First-principles data

* delta-MoN in P63mc, substitutional rhenium on the molybdenum site (Re_Mo) (site 1 of 2), substituted fraction x = 1/16: r2SCAN-L D(E) averaged from about 0.4 eV below to about 0.4 eV above EF 0.387 states/eV per atom
* VNi2Zn in Cmmm: MS-PBEl D(E) averaged from about 0.4 eV below to about 0.4 eV above EF 0.692 states/eV per atom
* Zr5SnGe2 (zirconium tin germanide) in Fmmm: DFT-HSE06 D(E) averaged from about 0.4 eV below to about 0.4 eV above EF 0.715 states/eV per atom
* Sc-Fe-Ru-Sn compound Sc6FeRu8Sn3 in P-31m, long dopant–dopant distance: DFT-PBEsol D(E) averaged from about 0.4 eV below to about 0.4 eV above EF 0.763 states/eV per atom, electron spin polarization in an energy window around EF -21.65 %, net spin magnetic moment per cell 4.337 μ_B, maximum local spin moment 1.978 μ_B
* RuCo3Ge3Si in R3, neutral silicon-on-ruthenium antisite defect (Si_Ru), cell size N_atoms = 32: r2SCAN+rVV10 D(E) averaged from about 0.4 eV below to about 0.4 eV above EF 0.410 states/eV per atom, electron spin polarization in an energy window around EF -5.50 %, net spin magnetic moment per cell 5.122 μ_B, maximum local spin moment 1.077 μ_B
* Ca3AlO in Pm-3m: SOGGA D(E) averaged from about 0.4 eV below to about 0.4 eV above EF 0.547 states/eV per atom
* Ta2W2S3Se5 in P3m1, neutral Se-on-S antisite (site 2 of 3), 36-atom cell: MVS D(E) averaged from about 0.4 eV below to about 0.4 eV above EF 0.317 states/eV per atom
* La5InTe4 (lanthanum indium telluride) in I4/m, substitutional phosphorus on the tellurium site (P_Te), substituted fraction x = 1/16: DFT-PBEsol D(E) averaged from about 0.4 eV below to about 0.4 eV above EF 0.541 states/eV per atom
* TaW2MoSe8 in P-6m2, neutral Mo-on-Se antisite (site 2 of 4), 36-atom cell: GFN1-xTB (tight binding) (remark: doubtful: it relaxed to a cell whose proportions differ from the given one's by over 8%) D(E) averaged from about 0.4 eV below to about 0.4 eV above EF 0.407 states/eV per atom
* Ni-Al compound NiAl in P-3m1, neutral interstitial oxygen atom (O_i), cell size N_atoms = 54: DFT-r2SCAN D(E) averaged from about 0.4 eV below to about 0.4 eV above EF 0.700 states/eV per atom, electron spin polarization in an energy window around EF -38.85 %, net spin magnetic moment per cell 11.98 μ_B, maximum local spin moment 0.871 μ_B
* ordered Ba0.75Sr0.25Mg in P4/mmm, neutral barium-on-magnesium antisite defect (Ba_Mg) (14-fold site), cell size N_atoms = 32: LAK D(E) averaged from about 0.4 eV below to about 0.4 eV above EF 0.932 states/eV per atom
* Mg-Ag-In compound Mg4Ag3In in P4/mmm, substitutional cadmium on the indium site (Cd_In), substituted fraction x = 1/4: DFT-HSE06 (remark: doubtful) D(E) averaged from about 0.4 eV below to about 0.4 eV above EF 0.223 states/eV per atom
* Mg4Au5Cu in P4/mmm: rev-vdW-DF2 D(E) averaged from about 0.4 eV below to about 0.4 eV above EF 0.265 states/eV per atom
* Cr3Fe3GeAs2 in P31m, substitutional gold on the iron site (Au_Fe), substituted fraction x = 1/9: DFT-PBEsol (remark: doubtful) D(E) averaged from about 0.4 eV below to about 0.4 eV above EF 1.006 states/eV per atom, electron spin polarization in an energy window around EF 27.34 %, net spin magnetic moment per cell 18.77 μ_B, maximum local spin moment 2.383 μ_B
* Ti6C2N in P42/mnm: HSE12s D(E) averaged from about 0.4 eV below to about 0.4 eV above EF 0.431 states/eV per atom
* Sc2Rh5B2Ge in P4/mbm, Ti substituting for Sc, 1 in 8: optPBE-vdW D(E) averaged from about 0.4 eV below to about 0.4 eV above EF 0.323 states/eV per atom
* Nb-Co-Pt compound Nb3Co8Pt in P3m1, substitutional tantalum on the niobium site (Ta_Nb) (next to 12 Co, 1 Nb and 3 Pt), substituted fraction x = 1/9: DFT-r2SCAN (remark: not the ground state) D(E) averaged from about 0.4 eV below to about 0.4 eV above EF 1.078 states/eV per atom, electron spin polarization in an energy window around EF -30.02 %, net spin magnetic moment per cell 40.91 μ_B, maximum local spin moment 1.825 μ_B
* SrNi2Si2 in I4/mmm, neutral Si-on-Ni antisite, 25-atom cell: DFT-HSE06 D(E) averaged from about 0.4 eV below to about 0.4 eV above EF 0.362 states/eV per atom
* TaPtSe2Te2 in P-3m1, substitutional phosphorus on the selenium site (P_Se), substituted fraction x = 1/8: rVV10 D(E) averaged from about 0.4 eV below to about 0.4 eV above EF 0.427 states/eV per atom
* Ti-Nb compound TiNb10 in C2/m, substitutional scandium on the niobium site (Sc_Nb) (site 1 of 5), substituted fraction x = 1/30: HSEsol D(E) averaged from about 0.4 eV below to about 0.4 eV above EF 1.160 states/eV per atom
* Hf5CdSi4 (hafnium cadmium silicide) in P1, dopants close together: SCAN+rVV10 D(E) averaged from about 0.4 eV below to about 0.4 eV above EF 0.468 states/eV per atom
* Ru7B3 (ruthenium boride) in P63mc, substitutional nitrogen on the boron site (N_B), substituted fraction x = 1/12: DFT-r2SCAN D(E) averaged from about 0.4 eV below to about 0.4 eV above EF 0.819 states/eV per atom
* Sr3Ag9Zn2 in Immm: v2-sregTM D(E) averaged from about 0.4 eV below to about 0.4 eV above EF 0.392 states/eV per atom
* YCuSi in P-6m2: r2SCAN+SOC D(E) averaged from about 0.4 eV below to about 0.4 eV above EF 0.534 states/eV per atom
* TiS (titanium sulfide) in P-6m2, substitutional aluminum on the titanium site (Al_Ti), substituted fraction x = 1/18: DFT-PBEsol D(E) averaged from about 0.4 eV below to about 0.4 eV above EF 0.365 states/eV per atom
* ZrMo3S5Te3 in P3m1: rVV10 D(E) averaged from about 0.4 eV below to about 0.4 eV above EF 0.298 states/eV per atom, electron spin polarization in an energy window around EF 9.82 %, maximum local spin moment 0.175 μ_B
* Co2PtTe4 (cobalt platinum telluride) in I41/amd, substitutional phosphorus on the tellurium site (P_Te), substituted fraction x = 1/16: BEEF-vdW D(E) averaged from about 0.4 eV below to about 0.4 eV above EF 0.498 states/eV per atom
* CaRuPb2O6 (calcium ruthenium lead oxide) in P21/c: DFT-r2SCAN D(E) averaged from about 0.4 eV below to about 0.4 eV above EF 0.213 states/eV per atom, electron spin polarization in an energy window around EF 66.35 %, maximum local spin moment 1.568 μ_B
* Nb3Au2 in I4/mmm, Co substituting for Au, 10% Co: DFT-HSE06 D(E) averaged from about 0.4 eV below to about 0.4 eV above EF 0.531 states/eV per atom
* Ni-Au-In compound Ni3AuIn2 in P-6m2, neutral indium vacancy (V_In) (9-fold site), cell size N_atoms = 36: DFT-PBEsol D(E) averaged from about 0.4 eV below to about 0.4 eV above EF 0.897 states/eV per atom
* Ti-Ni-Al compound TiNi2Al5 in P2/m, substitutional indium on the aluminum site (In_Al) (site 3 of 4), substituted fraction x = 1/20: BEEF-vdW D(E) averaged from about 0.4 eV below to about 0.4 eV above EF 0.617 states/eV per atom
* Ti-Ir compound Ti3Ir in Fm-3m: DFT-PBEsol D(E) averaged from about 0.4 eV below to about 0.4 eV above EF 1.424 states/eV per atom